DFT results

Within r²SCAN with HSE06's shift, melt-quenched amorphous Sb<sub>36</sub>Ge<sub>28</sub>Se<sub>36</sub> (remark: a learned potential made the glass; this method failed a lab check: Tauc gap, between like materials) is found to have a computed Tauc gap of 0.512 eV.

melt-quenched amorphous Ge<sub>5</sub>Te<sub>75</sub>Se<sub>20</sub> was studied in r²SCAN with HSE06's shift (remark: a learned potential made the glass), where its refractive index at 1550 nm equals 4.488.

Within r²SCAN+rVV10, melt-quenched amorphous As<sub>24</sub>Te<sub>76</sub> (remark: a learned potential made the glass) is found to have a Young's modulus of 17.8 GPa, a mean coordination of 2.40, a mean bond length of 2.736 Å and a formation energy of 0.122 eV/atom.

Within r²SCAN+rVV10, melt-quenched amorphous 28.2In<sub>2</sub>O<sub>3</sub>-29.5SnO<sub>2</sub>-25.6WO<sub>3</sub>-16.7MgO (mol%) (remark: a learned potential made the glass) is found to have a density of 6.540 g/cm³, a Young's modulus of 96.9 GPa, a mean coordination of the cations of 5.60, a mean bond length of 2.063 Å and a formation energy of -2.02 eV/atom.

melt-quenched amorphous 54.7SiO<sub>2</sub>-23.2ZnO-16.8CaO-5.3P<sub>2</sub>O<sub>5</sub> (mol%) was studied in r²SCAN+rVV10 (remark: a learned potential made the glass), where its density equals 3.002 g/cm³, its Young's modulus equals 66.2 GPa, its mean coordination of the cations equals 4.36, its mean bond length equals 1.858 Å and its formation energy equals -2.76 eV/atom.

melt-quenched amorphous Ge<sub>31</sub>Sb<sub>27</sub>Te<sub>42</sub> was studied in r²SCAN with HSE06's shift (remark: a learned potential made the glass; this method failed a lab check: Tauc gap, between like materials), where its computed Tauc gap equals 0.380 eV.

melt-quenched amorphous Y<sub>0.83</sub>Sr<sub>0.17</sub>O<sub>0.593</sub>N<sub>0.548</sub> was studied in r²SCAN+rVV10 (remark: a learned potential made the glass), where its density equals 4.839 g/cm³, its Young's modulus equals 84.2 GPa, its mean coordination of the cations equals 5.16, its mean bond length equals 2.349 Å and its formation energy equals -2.53 eV/atom.

Within r²SCAN+rVV10, melt-quenched amorphous 26.6Ta<sub>2</sub>O<sub>5</sub>-35.1HfO<sub>2</sub>-35.1ZrO<sub>2</sub>-3.2Al<sub>2</sub>O<sub>3</sub> (mol%) (remark: a learned potential made the glass) is found to have a density of 7.584 g/cm³, a Young's modulus of 122 GPa, a mean coordination of the cations of 6.09, a mean bond length of 2.051 Å and a formation energy of -3.38 eV/atom.

Within r²SCAN+rVV10, melt-quenched amorphous 69.3SiO<sub>2</sub>-30.7B<sub>2</sub>O<sub>3</sub> (mol%) (remark: a learned potential made the glass) is found to have a density of 2.016 g/cm³, a Young's modulus of 36.3 GPa, a mean coordination of the cations of 3.52, a mean bond length of 1.518 Å and a formation energy of -2.78 eV/atom.

melt-quenched amorphous Ge<sub>23</sub>Sb<sub>23</sub>Ga<sub>13</sub>Se<sub>41</sub> was studied in r²SCAN (remark: a learned potential made the glass), where its static dielectric constant equals 19.0.

melt-quenched amorphous 34.6La<sub>2</sub>O<sub>3</sub>-29.4TiO<sub>2</sub>-12.5Nb<sub>2</sub>O<sub>5</sub>-23.5GeO<sub>2</sub> (mol%) was studied in r²SCAN+rVV10 (remark: a learned potential made the glass), where its density equals 5.226 g/cm³, its Young's modulus equals 79.0 GPa, its mean coordination of the cations equals 6.06, its mean bond length equals 2.243 Å and its formation energy equals -3.24 eV/atom.

Within r²SCAN+rVV10, amorphous In56Ga29W15 oxide (remark: a learned potential made the glass) is found to have a density of 6.417 g/cm³, a Young's modulus of 97.6 GPa, a mean coordination of the cations of 5.24, a mean bond length of 2.039 Å and a formation energy of -1.94 eV/atom.

Within r²SCAN, melt-quenched amorphous Ge<sub>20</sub>Te<sub>68</sub>Se<sub>12</sub> (remark: a learned potential made the glass) is found to have a static dielectric constant of 23.1.

melt-quenched amorphous Sb<sub>26</sub>Te<sub>74</sub> was studied in r²SCAN with HSE06's shift (remark: a learned potential made the glass), where its refractive index at 1550 nm equals 4.923.

Within r²SCAN+rVV10, melt-quenched amorphous 77HfO<sub>2</sub>-23SiO<sub>2</sub> (mol%) (remark: a learned potential made the glass) is found to have a density of 7.714 g/cm³, a Young's modulus of 121 GPa, a mean coordination of the cations of 5.83, a mean bond length of 2.036 Å and a formation energy of -3.53 eV/atom.

amorphous Ta75Ge19Bi6 oxide was studied in r²SCAN (remark: a learned potential made the glass), where its static dielectric constant equals 14.9.

melt-quenched amorphous 54.3HfO<sub>2</sub>-30.9ZrO<sub>2</sub>-6.4Lu<sub>2</sub>O<sub>3</sub>-8.5TiO<sub>2</sub> (mol%) was studied in r²SCAN+rVV10 (remark: a learned potential made the glass), where its density equals 7.863 g/cm³, its Young's modulus equals 144 GPa, its mean coordination of the cations equals 6.37, its mean bond length equals 2.119 Å and its formation energy equals -3.68 eV/atom.

Within a learned potential, melt-quenched amorphous Sb<sub>23</sub>S<sub>60.8</sub>Te<sub>16.2</sub> is found to have a density of 4.038 g/cm³ and a number density of 35.69 atoms/nm³.

melt-quenched amorphous Hf<sub>0.71</sub>Al<sub>0.29</sub>O<sub>1.129</sub>N<sub>0.484</sub> was studied in r²SCAN+rVV10 (remark: a learned potential made the glass), where its density equals 8.446 g/cm³, its Young's modulus equals 175 GPa, its mean coordination of the cations equals 5.64, its mean bond length equals 2.066 Å and its formation energy equals -2.96 eV/atom.

melt-quenched amorphous 63.7HfO<sub>2</sub>-27.4Y<sub>2</sub>O<sub>3</sub>-8.9SiO<sub>2</sub> (mol%) was studied in r²SCAN with HSE06's shift (remark: a learned potential made the glass), where its computed Tauc gap equals 5.64 eV and its refractive index at 633 nm equals 1.983.

melt-quenched amorphous 73.4SiO<sub>2</sub>-26.6Al<sub>2</sub>O<sub>3</sub> (mol%) was studied in r²SCAN+rVV10 (remark: a learned potential made the glass), where its density equals 2.414 g/cm³, its Young's modulus equals 80.9 GPa, its mean coordination of the cations equals 4.09, its mean bond length equals 1.689 Å and its formation energy equals -3.02 eV/atom.

Within r²SCAN+rVV10, melt-quenched amorphous 88.9HfO<sub>2</sub>-11.1Ta<sub>2</sub>O<sub>5</sub> (mol%) (remark: a learned potential made the glass) is found to have a density of 9.014 g/cm³, a Young's modulus of 133 GPa, a mean coordination of the cations of 6.23, a mean bond length of 2.077 Å and a formation energy of -3.57 eV/atom.

melt-quenched amorphous 88.2HfO<sub>2</sub>-9.2TiO<sub>2</sub>-2.6Al<sub>2</sub>O<sub>3</sub> (mol%) was studied in r²SCAN with HSE06's shift (remark: a learned potential made the glass), where its computed Tauc gap equals 4.39 eV and its refractive index at 633 nm equals 2.118.

melt-quenched amorphous 61La<sub>2</sub>O<sub>3</sub>-39Y<sub>2</sub>O<sub>3</sub> (mol%) was studied in r²SCAN (remark: a learned potential made the glass), where its static dielectric constant equals 22.5.

Within r²SCAN with HSE06's shift, melt-quenched amorphous 24.6Al<sub>2</sub>O<sub>3</sub>-32.4HfO<sub>2</sub>-16.2Y<sub>2</sub>O<sub>3</sub>-26.8TiO<sub>2</sub> (mol%) (remark: a learned potential made the glass) is found to have a computed Tauc gap of 4.55 eV and a refractive index at 633 nm of 1.996.

amorphous Al57Y22Hf21 oxide was studied in r²SCAN (remark: a learned potential made the glass), where its static dielectric constant equals 13.0.

melt-quenched amorphous Si<sub>0.71</sub>B<sub>0.29</sub>O<sub>0.554</sub>N<sub>0.867</sub> was studied in r²SCAN+rVV10 (remark: a learned potential made the glass), where its density equals 2.622 g/cm³, its Young's modulus equals 163 GPa, its mean coordination of the cations equals 3.71, its mean bond length equals 1.642 Å and its formation energy equals -1.63 eV/atom.

melt-quenched amorphous 34.2Nb<sub>2</sub>O<sub>5</sub>-65.8TiO<sub>2</sub> (mol%) was studied in r²SCAN (remark: a learned potential made the glass), where its static dielectric constant equals 28.6.

Within r²SCAN with HSE06's shift, melt-quenched amorphous Hf<sub>0.5</sub>Y<sub>0.39</sub>Si<sub>0.11</sub>O<sub>1.475</sub>N<sub>0.22</sub> (remark: a learned potential made the glass) is found to have a computed Tauc gap of 4.37 eV and a refractive index at 633 nm of 2.082.

amorphous Si34Se66 was studied in r²SCAN with HSE06's shift (remark: a learned potential made the glass), where its refractive index at 1550 nm equals 2.099.

Within r²SCAN, melt-quenched amorphous 44.9Al<sub>2</sub>O<sub>3</sub>-29MgO-26.1TiO<sub>2</sub> (mol%) (remark: a learned potential made the glass) is found to have a static dielectric constant of 10.9.

melt-quenched amorphous Si<sub>0.83</sub>La<sub>0.1</sub>Al<sub>0.07</sub>O<sub>0.555</sub>N<sub>0.906</sub> was studied in r²SCAN+rVV10 (remark: a learned potential made the glass), where its density equals 3.376 g/cm³, its Young's modulus equals 165 GPa, its mean coordination of the cations equals 4.30, its mean bond length equals 1.855 Å and its formation energy equals -1.82 eV/atom.